Simulation summary

Q: What does PBEsol give for Ru₃La₂Ge (space group R3̄m, no. 166)?
A: The magnetic moment is 0.00 Bohr magnetons per atom.

Q: What does r²SCAN give for Li2BaI4 (space group I422)?
A: The B0 is 19 GPa.

Q: What does r²SCAN+U give for VNb₂O₅ (space group Cmc2₁, no. 36)?
A: The mean atomic volume is 11.5 Å^3/atom.

Q: What does PBEsol+DMFT at 600 K with a fixed double counting, paramagnetic give for FeNb₂ (space group I4/mmm, no. 139) (double counting: fixed, bands: pbesol, kelvin: 600)?
A: The charge gap of the paramagnetic DMFT solution is 0.0 eV, the DMFT mass enhancement is 1.89, the γ per formula unit (DMFT) is 15.4 mJ/(mol K²), the largest dynamically screened local magnetic moment along a single axis in the paramagnetic phase (DMFT) is 0.83 μ_B and the max. local √⟨m_z²⟩ (DMFT) is 1.93 μ_B.